fluorinated rutile SnO2(110), with 9.3 F per nm², reaction Sn* + 4 F* + Ga(NMe2)3(g) → Sn vacancy + SnF3(NMe2)(g) + GaF(NMe2)2(g) at a top Sn atom (originally bonded to 5 O and 1 F), 1.29 nm² cell by rev-vdW-DF2//r²SCAN+rVV10 (remark: r2SCAN+rVV10 missed its lab check on which materials etch; sensitive to the slab's thickness) -> ΔE$_{rxn}$ per atom removed (overall reaction) 4.25 eV
bare (111)-oriented silver surface, ordered monolayer of the amine C10H6F17N (R-NH2 → RNH2*, R = 1H,1H,2H,2H-perfluorodecyl) by r²SCAN+rVV10 on rev-vdW-DF2 geometries (remark: this kind of calculation missed its lab check) -> grafting density σ with minimum energy per molecule (σ = 2.32, 2.78 or 3.47) 2.78 molecules/nm²
monoclinic HfO$_{2}$ (P2$_{1}$/c), Zr$_{Hf}$-N$_{i}$ pair, charge 0, spin 1/2, about C1 symmetry, nucleus: Hf with 7 O at 2.09 to 2.29 Å and 1 N at 2.18 Å, 2.18 Å from the atom with the most spin by DFT-HSE06 (remark: this charge is never the stable one; the isotropic part lacks core polarization) -> ¹⁷⁷Hf HFC principal value A$_{ii}$ (lowest in magnitude) -8.68 MHz, hafnium-177 hyperfine interaction tensor eigenvalue with the middle absolute value -10.6 MHz, largest-magnitude principal value of the ¹⁷⁷Hf hyperfine tensor -11.2 MHz
Mg/Ge co-substituted AlN in the layered hexagonal phase, kept flat, with cation-site fractions of 8.33% and 8.33%, respectively, stress-free, one quasi-random Al40Mg4Ge4N48 cell by r²SCAN+rVV10 (remark: not checked against measurements) -> a 3.310 Å, c-axis lattice constant 4.178 Å
uncoated GaN(10$\bar{1}$0) substrate, ordered monolayer of the carboxylic acid C7H6O2 (R-COOH → RCOO* + H*, R = phenyl, H* on a surface anion) by optB88-vdW on rev-vdW-DF2 geometries (remark: this kind of calculation missed its lab check) -> grafting density σ with minimum energy per molecule (σ = 2.43, 3.04 or 4.06) 3.04 molecules/nm²
amorphous In-Zn oxide (In:Zn = 1:2), O atom (bonded to 3 In and 1 Zn; 2.93 Å from the defect) at interstitial H (charge +1; as a hydroxyl; nearest metals Zn at 2.3 Å, Zn at 2.4 Å, In at 2.5 Å, Zn at 2.5 Å and Zn at 2.6 Å) by DFT-r2SCAN (remark: such values missed their lab check; a learned potential made the glass; the sign means little, as η is near 1) -> NQCC C_Q for ¹⁷O 2.26 MHz, EFG asymmetry parameter η 0.90
decomposition of RuO$_{4}$* to RuO$_{3}$* + O* on Ru/Si-terminated RuSi(110) in the CsCl structure type, preloaded with 14.4 Si/nm², 0.97 nm² cell by harmonic transition-state theory on optB88-vdW//rev-vdW-DF2 (remark: the same calculation in rev-vdW-DF2 missed its lab check on clean surfaces' barriers; the surface itself rearranges; the layer rearranges into a higher form than its reference, and a lower one may exist; it may split as it lands; the barrier may be far too high, as the top wasn't joined to the reactant; no saddle, as the path falls straight to the products; may be too fast, as any rise to the separated fragments isn't counted; further bonds break past the saddle) -> base-10 logarithm of the forward reaction rate constant in s⁻¹ at 200 °C 5.7, base-10 logarithm of the forward reaction rate constant in s⁻¹ at 300 °C 6.9, base-10 logarithm of the forward reaction rate constant in s⁻¹ at 400 °C 7.8
amorphous Ga-Zn oxide (Ga:Zn = 5:1), O atom (bonded to 2 Ga and 1 Zn; 3.76 Å from the defect) at interstitial H (charge +1; as a hydroxyl; nearest metals Ga at 2.4 Å, Ga at 2.4 Å, Ga at 2.8 Å, Zn at 2.9 Å and Ga at 3.0 Å) by LAK on r²SCAN geometries (remark: such values missed their lab check; a learned potential made the glass) -> NQCC C_Q for ¹⁷O 5.75 MHz
the reaction Rh(cod)(Cp)* → Rh(Cp)* + cod* on Rh(111) precovered with 10.2 H per nm², 1.57 nm² cell, cod: 1,5-cyclooctadiene by r²SCAN+rVV10//rev-vdW-DF2 (remark: the same calculation in rev-vdW-DF2 missed its lab check on clean surfaces' barriers; any barrier to entering the layer is left out; DFT didn't follow the whole path; the slab's lower magnetic state isn't used) -> apparent activation barrier, referenced to the gas-phase reactant -0.06 eV
hydroxylated α-Al$_{2}$O$_{3}$(0001) with a bridging OH density of 15.3 nm⁻², band of the Al-O stretch of OH bonded to two Al (3 modes per cell) at the reacting site after the step O-H* + HfBr4 → O-HfBr3* + HBr, 1.4 nm² cell by DFT-PBEsol (remark: not checked against measurements; the product may have lower forms; less sure, as it couples to atoms that were held; rough, from few k-points) -> infrared intensity per cell, sum of the two in-plane polarizations 500 km/mol
clean p(2×2)-reconstructed Si$_{0.5}$Ge$_{0.5}$(100) surface with asymmetric dimers, Cl atom (bonded to Si; Cl-Si 2.20 Å) of intact adsorbed Si2Cl6, coverage 0.82 per nm² by HSE06 ΔSCF on r²SCAN+rVV10 geometries (remark: not checked against measurements; one random arrangement of the alloy; at best metastable, as a reacted form is lower) -> Cl 2p3/2 BE shift (reference: Cl attached to Si in Si$_{2}$Cl$_{6}$ vapor) -3.35 eV
CH$_{3}$C(CH$_{2}$)CH$_{3}$* on Al/Cu-terminated η2-CuAl(001), Miller indices in the b < c < a setting by optB88-vdW//rev-vdW-DF2 (remark: the same calculation in rev-vdW-DF2 missed its lab check) -> chemisorption or physisorption energy (negative if bound) -1.26 eV, E$_{f}$ (vs. CH$_{4}$(g), H$_{2}$(g)) 2.01 eV
wurtzite-type GaN with strontium substituted on 4.17% and germanium on 4.17% of the cation sites, stress-free, one quasi-random Ga44Sr2Ge2N48 cell by DFT-r2SCAN (remark: not checked against measurements) -> longitudinal bulk acoustic wave velocity along the c axis, open circuit 7.81 km s⁻¹
MgO, Hg$_{Mg}$ center, charge -1, spin 1/2, about Oh symmetry, nucleus: Mg with 6 O at 2.08 to 2.10 Å, 5.95 Å from the atom with the most spin, mean of 12 alike by DFT-HSE06 (remark: the isotropic part lacks core polarization) -> ²⁵Mg A-tensor eigenvalue closest to zero -0.81 MHz, intermediate-magnitude principal value of the ²⁵Mg hyperfine tensor -0.81 MHz, ²⁵Mg principal hyperfine coupling constant of largest magnitude -0.87 MHz
amorphous phase of In-Ga-Zn-O with 3:1:2 cation stoichiometry, O atom (bonded to 2 In and 2 Zn; 3.26 Å from the defect) at an O vacancy (charge 0; the missing O was bonded to 3 In and 1 Ga; nearest metals In at 1.9 Å, In at 2.1 Å, In at 2.3 Å, Ga at 2.9 Å and Zn at 3.3 Å) by HSE06 on r²SCAN geometries (remark: such values missed their lab check; a learned potential made the glass) -> NQCC C_Q for ¹⁷O 1.78 MHz
a Si dangling bond (backed by three O) near the interface of SiO2 on Si(110), 4.3 Å into the amorphous SiO2 from interface 2, total charge 0, reaction: Si-H + H2O → Si-OH + H2 by r²SCAN+rVV10 (remark: one path at one site in one model; may include a change elsewhere in the stack; not checked against measurements) -> energy of the transition state with respect to a lone neutral passivated site and a free H$_{2}$O molecule 1.01 eV, FS energy vs. lone neutral passivated center and H$_{2}$O(g) -1.11 eV
beta-Si3N4 (P63/m), Al on Si's site next to Si on N's site, on the N site with 3 Si neighbours at a mean 1.73 Å, net spin 0 μB at charge 0 and 1 μB at charge -1, in a metastable form at charge -1 by DFT-HSE06 (remark: one charge is never the lowest (negative U); the pair isn't bound at some charges) -> acceptor ionization energy (0/-1) 4.28 eV, (0/-1) level's depth below the conduction band minimum 1.48 eV
InGaZnO$_{4}$ in the amorphous phase, metal atom (of those within 4 Å) whose 1s level changes most at interstitial H (charge +1) by HSE06 ΔSCF on r²SCAN geometries (remark: not checked against measurements; a learned potential made the glass; without the cell's charged background, about 0.2 eV higher per unit of positive charge; some sites include a lasting rearrangement of the glass) -> minimum In 3d core-level binding-energy shift over 13 In sites (relative to the In mean in the defect-free film) -0.65 eV, highest In 3d core-level shift among 13 In sites, relative to the mean In 3d binding energy of the defect-free film 0.68 eV, average In 3d binding energy shift of the 6 In atoms coordinated by 6 O, with respect to the In average in the defect-free film -0.13 eV
free monolayer of h-BN, one impact of a neutral 25 eV F atom, incident along the normal, on a line that passes 0.71 Å from B at the top and 0.73 Å from N at the top, slab at 0 K by r²SCAN molecular dynamics (remark: one trajectory, not a mean) -> largest depth attained by F along the inward normal from the uppermost host atom (negative above it) 0.63 Å, closest approach d$_{min}$ of the incident particle to any B atom 1.06 Å, closest approach d$_{min}$ of the incident particle to any N atom 1.23 Å, highest recoil energy among the slab's boron atoms 6.70 eV, highest recoil energy among the slab's nitrogen atoms 9.99 eV
Si on Al's site near the interface of amorphous Al2O3 on amorphous InGa3Zn2O8, 1.9 Å into the amorphous Al2O3 from interface 2, at a site bonded to 4 O by DFT-HSE06 (remark: one site in one model; shallow levels aren't counted) -> stable defect charge from VBM to CBM of amorphous InGa$_{3}$Zn$_{2}$O$_{8}$ 1 e
amorphous In-Ga-Zn oxide (In:Ga:Zn = 2:3:1), In atom (neighbours O at 2.05, 2.09, 2.13, 2.15 and 2.16 Å; nearest metal Zn at 3.03 Å; 2.49 Å from the defect) at an O vacancy holding one H (charge 0; as H on metal; the missing O was bonded to 1 In and 2 Ga; nearest metals Ga at 1.8 Å, Ga at 2.0 Å, In at 2.5 Å, In at 2.6 Å and Ga at 3.5 Å) by DFT-r2SCAN (remark: a learned potential made the glass; it may ionize in a larger cell; this form is never the stable one in HSE06) -> integrated s spin density within the atom's PAW sphere 0.005 electrons, n$_{p}$↑ − n$_{p}$↓ within the atomic PAW sphere 0.001 electrons, d-orbital spin population in the atom's PAW sphere 0.000 electrons
an As vacancy near the interface of HfO2 on GaAs(110), 3.1 Å into the GaAs from interface 1, the upper (110) face of GaAs against HfO2, at a site bonded to 4 Ga by DFT-HSE06 (remark: one site in one model; a metastable level; the defect moves or rebonds away from this site; this method missed its lab check) -> 0/-1 CTL referenced to the VBM of amorphous HfO$_{2}$ 3.83 eV, trap level (0/-1) below E$_{C}$ of a-HfO$_{2}$ 1.72 eV
hexagonal WC (P$\bar{6}$m2), Br$_{i}$ center, Br takes a site of C and pushes that atom out, under 1 bar each of HBr and H2, if no compound forms by RPBE on rescaled r²SCAN geometries (remark: not checked against measurements; the small cell strains the interstitial, raising its energy) -> log₁₀ c$_{eq}$ (dissolved Br atoms per host atom, T = 100 °C) -159.4, log₁₀ c$_{eq}$ (dissolved Br atoms per host atom, T = 400 °C) -90.7, log₁₀ c$_{eq}$ (dissolved Br atoms per host atom, T = 800 °C) -58.8
hydroxylated α-cristobalite SiO$_{2}$(101) (single silanols, 4.9 OH/nm²), N atom (in C10H24N3O3W; bonded to 2 C and W) of the adsorbed product of the step O-W(NtBu)2(NMe2)* + O3 → O-W(NtBu)2(NMeCH2-OOOH)* (earlier: W(NtBu)2(NMe2)2 binds at O-H and loses NMe2 as HNMe2), coverage 0.61 per nm² by r²SCAN ΔSCF on r²SCAN+rVV10 geometries (remark: not checked against measurements; the product may have lower forms) -> N 1s binding energy shift with respect to N bonded to 2 C and W in gas-phase BTBMW 0.88 eV, initial-state part of the N 1s shift (relative to N bonded to 2 C and W in gaseous W(NtBu)2(NMe2)2) 1.37 eV, final-state (screening) part of the N 1s shift (relative to N bonded to 2 C and W in gaseous W(NtBu)2(NMe2)2) -0.49 eV
γ-InSe (R3m) with 2 at.% of the Se sublattice occupied by P (3.4×10^20 cm^-3), bulk layered crystal, periodic array of neutral dopants, site beside 3 In (in its layer's lower half, along z), at the undoped r2SCAN+rVV10 lattice, a competing form, moved to the site beside 3 In (in its layer's upper half, along z), site symmetry 3m by r²SCAN+rVV10 (remark: not checked against measurements) -> total-energy difference from the preferred dopant configuration with site point group 3m 0.01 eV, mean P nearest-neighbour bond length 2.513 Å, P offset from the regular lattice position 0.06 Å
gaseous Nb(tBu)Cl4, name: (tert-butyl)tetrachloroniobium by binary-encounter-Bethe (BEB) theory on G0W0 levels//ωB97X-D3(BJ) (remark: not checked against measurements) -> total electron ionization cross section at 12 eV 0.645 Å², total electron ionization cross section at 15 eV 4.25 Å², total electron ionization cross section at 20 eV 11.6 Å², total electron ionization cross section at 30 eV 21.4 Å², total electron ionization cross section at 50 eV 28.9 Å², total electron ionization cross section at 70 eV 30.2 Å²
a-In-Zn-O (cation ratio In:Zn = 2:1), Zn atom (bonded to 4 O; 3.88 Å from the defect) at interstitial H (charge -1; as a hydroxyl; nearest metals In at 2.4 Å, In at 2.7 Å, In at 2.7 Å, In at 3.3 Å and In at 3.4 Å) by DFT-r2SCAN (remark: not checked against measurements; a learned potential made the glass; it may ionize in a larger cell; metals trap two of the electrons, and in HSE06 such forms are almost never as stable as charge +1; without the cell's charged background, about 0.2 eV higher per unit of positive charge; with the core hole its sign may differ) -> initial-state contribution to the Zn 1s binding energy shift from the average over Zn atoms in the defect-free film 0.10 eV, initial-state contribution to the Zn 1s binding energy shift, referenced to the same atom with no defect present -0.20 eV
Zr$_{2}$Al$_{2}$O$_{7}$ glass, reaction Zr-O + HBr → Zr-Br + H-O of one molecule with one Zr-O bond, at one 2.19 Å bond picked as typical, with the attacked Zr bonded to 7 O, and the leaving O to 1 Al and 3 Zr at angles of 101°, 105° and 114° to the bond by PBE0-D3(BJ) on r²SCAN+rVV10 geometries (remark: barely checked against measurements; a learned potential made the glass; other bonds change too; probably about 0.2 eV too low, to judge by coupled cluster on molecules; the search is unsure in glasses with a metal; the highest of 2 saddles; the attacked bond doesn't fully break) -> E(TS) − E(free molecule) − E(empty glass) 3.79 eV, activation barrier ΔE‡ referenced to the molecule's most stable precursor state at the bond 0.25 eV
Ga$_{2}$O$_{3}$ in the amorphous phase, O atom (bonded to 3 Ga; 1.96 Å from the defect) at an O vacancy holding one H (charge +1; as H on metal; the missing O was bonded to 3 Ga; nearest metals Ga at 1.7 Å, Ga at 2.1 Å, Ga at 2.3 Å, Ga at 3.3 Å and Ga at 3.3 Å) by DFT-r2SCAN (remark: such values missed their lab check; a learned potential made the glass) -> NQCC C_Q for ¹⁷O 5.04 MHz, EFG asymmetry parameter η 0.53
bilayer Ga$_{2}$Te$_{3}$ in the α-In$_{2}$Se$_{3}$ structure, fourfold sides pointing away from the interface, on the sliding path from AbBcA BaCcB to AbBcA CbAaC stacking, sites lettered from the bottom, anions in capitals by rev-vdW-DF2 (remark: not checked against measurements; rough, as the gap is nearly or fully closed; a layer's own planes slip at some shifts, so it may keep its form only by symmetry) -> change in the electrostatic potential jump, upper minus lower vacuum -29.3 mV, switchable 2D polarization (half the absolute change in out-of-plane dipole moment per unit area) 0.130 pC/m
cubic GaAl$_{3}$P$_{4}$ (P$\bar{4}$3m), Pt$_{Al}$ center, an ordered alloy by DFT-r2SCAN (remark: this charge state isn't settled) -> QTAIM charge of the Pt atom with the defect in the +1 charge state -0.25 e, QTAIM charge of the Pt atom with the defect in the 0 charge state -0.26 e, QTAIM charge of the Pt atom with the defect in the -1 charge state -0.30 e
the reaction Ni(CO)4* → Ni(CO)3* + CO* on Si-terminated NiSi2(111) precovered with 5.2 H per nm², 1.15 nm² cell by RPBE//rev-vdW-DF2 (remark: any barrier to entering the layer is left out) -> apparent activation barrier, referenced to the gas-phase reactant 1.15 eV